Formula, Space group, System, Functional, Remark, Result, expt.
cubic perovskite BaNbO3, Pm-3m, -, PBEsol+SOC, -, density of states within about 0.2 eV of the Fermi energy 0.247 states/eV per atom, -
In2Al3N5, R3m, -, r²SCAN, without LO-TO splitting, top zone-centre optical mode 847 cm-1, -
Ca1 Ni3, "R-3m, No. 166", -, LDA, -, calculated bandgap 0.00 eV, -
Au2 Pt1, "C2/m, No. 12", "uniaxially strained by +2.4% along [100], zero transverse strain", AM05, -, density of states within about 0.2 eV of the Fermi energy 0.531 states/eV per atom, -
super-Cmcm indium antimonide, -, -1.2% uniaxial strain parallel to [100], PET-OMat-S (machine-learned potential), -, E_strain 1.175 meV atom⁻¹; stress along the uniaxial loading direction (positive for tension) -1.127 GPa, -
F6 Mg1 Ra2, "I4/mmm, No. 139", at the lattice parameters of Ba2MgF6, OFR2, -, calculated bandgap 6.96 eV, -
TaFeNiAl, I-4m2, -, GGA-PBEsol, -, magnetization M 0.23 μ_B/atom, -
cinnabar (HgS), P3221, +1.6% biaxial strain in the (11-20) plane, r2SCAN+D3(BJ), -, calculated smallest direct gap 1.822 eV, "unstrained HgS (hexagonal, P3121): band gap = 2.0 eV (300 K)"
Al6 As5 Ga1 P2, "R3m, No. 160", -, GGA-PBEsol, without LO-TO splitting, top zone-centre optical mode 440 cm-1, -
Cl1 I3 S4 Sb4, "Cm, No. 8", -, evGW0@r2SCAN, -, calculated smallest direct gap 1.647 eV, -
Nb1 O2 Sc6 Ta1, "Fm-3m, No. 225", -, HSE12s, -, lowest zone-center optical phonon frequency (negative if imaginary) 17.52 cm-1, -
Ba1 F1 S2 Y1, "P4/mmm, No. 123", -, GGA-PBEsol, without LO-TO splitting, top zone-centre optical mode 454 cm-1, -
Be1 Hg1 S4 Zn2, "I-42m, No. 121", -, WC, -, volume per atom 19.1 Å3/atom, -
Al1 In2 N3, "P3m1, No. 156", -1.5% uniaxial strain parallel to [0001], SevenNet-0+D3(BJ) (machine-learned potential), -, volume per atom 13.8 Å3/atom, -
Ga2 O5 Si1, "Cmcm, No. 63", -, r²SCAN, -, E_form -2.31 eV atom⁻¹, -
Ta2 Zr1, "Fd-3m, No. 227", -, r²SCAN, -, a-axis length 7.851 Å; volumetric mass density 12.44 g cm⁻³; mean nearest-neighbour (NN) spacing 2.936 Å, -
Cs2 O3 Pb1, "Cmc21, No. 36", -, optPBE-vdW, -, calculated smallest direct gap 1.399 eV, -
Cd2 Se1 Te3 Zn2, "P3m1, No. 156", -, Stillinger-Weber (force field), -, elastic stiffness constant C44 20.47 GPa; Voigt-Reuss-Hill Poisson ratio ν_VRH 0.311; longitudinal acoustic velocity (polycrystalline average) 3.715 km s⁻¹; transverse sound velocity vt of the polycrystalline aggregate 1.946 km s⁻¹; θD from the mean sound velocity 209.9 K, -
In1 Lu2, "P63/mmc, No. 194", at the lattice parameters of Y2In, GGA-PBEsol, without LO-TO splitting, top zone-centre optical mode 126 cm-1, -
Al4 Sc1 Zr1, "F-43m, No. 216", -, MS1, -, calculated bandgap 0.00 eV, -
Nb2 W3 Zr1, "P4/mmm, No. 123", -, HISS, -, bulk modulus B 223 GPa, -
Al1 As5 Ga2 In2, "I-4m2, No. 119", -, LDA, -, calculated smallest direct gap 0.248 eV, -
MgSi4, I4/m, -, GGA-PBEsol, -, resistivity ρ at 300 K 13.3 uOhm cm, -
C1 La1 Sc1, "Pmmn, No. 59", -, GGA-PBEsol, without LO-TO splitting, top zone-centre optical mode 442 cm-1, -